Compound & Space group & Theory & Remark & Result & experiment \\
\hline
TiOsB & #189 & PBEsol & - & resistivity at 300 K of a square wire 8 nm wide 41.9 μΩ cm & - \\
CaInAl & Pnma & r2SCAN & - & net moment 0.0 μB/atom & - \\
potassium antimonide & #194 & HSE06 & - & computed band gap 1.0 eV & band gap = 1.1 eV (hexagonal, Na3As type, n-type) \\
BaSb$_{2}$S$_{4}$ & #12 & r²SCAN+rVV10 & - & density 4.63 g/cm³; energy above competing phases 64 meV/atom; cohesive energy 3.83 eV/atom & - \\
CsWO$_{3}$F & #36 & r2SCAN & - & volume 17 Å³/atom & - \\
Sr$_{2}$Nb$_{5}$O$_{9}$ & #123 & r²SCAN+rVV10, from the Fermi surface & - & mean plasma frequency 3.11 eV & - \\
Rb$_{2}$Pb$_{2}$O$_{3}$ & #155 & HSE06 & - & computed least direct gap 2.40 eV; density 6.00 g/cm³; energy above competing phases 20 meV/atom & - \\
Ge$_{2}$TeSe & #186 & r²SCAN+rVV10 & - & volume 26 Å³/atom & - \\
Li2BaSnSe4 & I-42m & GW (G0W0 from r²SCAN) & - & computed band gap 3.3 eV & band gap = 2.18 eV (tetragonal) \\
KTaN$_{2}$ & #122 & r2SCAN & - & net moment 0.0 μB/atom & - \\
LiPb3 & Pm-3m & linear response in r²SCAN & - & electron-phonon coupling λ in r2SCAN 1.33 & - \\
LiAcBi2Te & P4/nmm & LDA & - & volume 29 Å³/atom & - \\
La$_{2}$MoO$_{6}$ & #121 & r2SCAN & - & net moment 0.0 μB/atom & - \\
BiGaO3 & Pcca & Boltzmann equation in r²SCAN & - & mean lattice thermal conductivity in r2SCAN at 300 K 2.87 W/(m K) & - \\
lead fluoroiodide & #129 & r²SCAN+rVV10 & - & density 7.43 g/cm³; energy above competing phases -18 meV/atom; cohesive energy 3.50 eV/atom & - \\
zavaritskite (bismuth oxyfluoride) & #129 & r²SCAN+D4 & - & density 9.40 g/cm³; energy above competing phases -28 meV/atom & density = 9.1 g/cm³ (E0_1 type) \\
YbNiZnSi2 & I-4m2 & r2SCAN & - & resistivity at 300 K of a square wire 8 nm wide in r2SCAN 22.0 μΩ cm & - \\
Rb$_{2}$(NO$_{2}$)Br & #8 & DD-r²SCANH with spin-orbit coupling & - & computed band gap 7.6 eV & - \\
Pb$_{3}$SnS$_{3}$I$_{2}$ & #156 & r²SCAN+rVV10, averaged at 300 K & - & mean hole mass 0.26 mₑ & - \\
Rb$_{2}$GeBr$_{4}$ & #139 & HSE06 & - & computed band gap 1.6 eV & - \\
Rh$_{2}$InAl & #225 & r2SCAN & - & net moment 0.0 μB/atom & - \\
Ir$_{3}$Be$_{2}$Si & #164 & r²SCAN with the coupling to phonons & - & Sommerfeld coefficient γ in r2SCAN 2.24 mJ/(mol K²) & - \\
BaSrO2 & I41/amd & a calculation of effective masses (r²SCAN on HSE06's structure, without spin-orbit coupling) & - & mean hole mass in r2SCAN 1.02 mₑ; density-of-states mass of the electrons 0.83 mₑ; electron mass in the lightest direction 0.49 mₑ; electron mass in the heaviest direction 0.66 mₑ; electrons' distance to the next band at their edge 1.30 eV; density-of-states mass of the holes 5.57 mₑ & - \\
MgB2O4 & I-4 & HSE06 & - & computed band gap 8.6 eV & - \\
YZrSb & #139 & r²SCAN+rVV10 & the magnetic order is undecided & largest atomic moment 0.08 μB; magnetisation 0.05 T; size of the spin polarisation at Fermi level 20 %; lead of parallel spins over the best other order 1 meV per magnetic atom & - \\
zirconium nitride fluoride & #14 & r²SCAN+rVV10 & - & density 5.47 g/cm³; energy above competing phases -89 meV/atom; cohesive energy 6.78 eV/atom & - \\
LaSeCl & Pnma & HSE06 & - & computed band gap 3.4 eV & - \\
AgAuF4 & C2/m & DD-r²SCANH with spin-orbit coupling & - & excess of the least direct gap over the band gap by DD-r2SCANH 0.12 eV & - \\
Ga$_{2}$GeI$_{2}$ & #119 & r²SCAN+rVV10 & - & energy of formation -0.3 eV/atom & - \\
BeB$_{2}$CN$_{4}$ & #8 & HSE06 & - & computed band gap 4.5 eV & - \\
ThNI & P4/nmm & r2SCAN & - & electronic permittivity 5.58 & - \\
molybdenum disulfide & #194 & LDA & - & net moment 0.0 μB/atom & - \\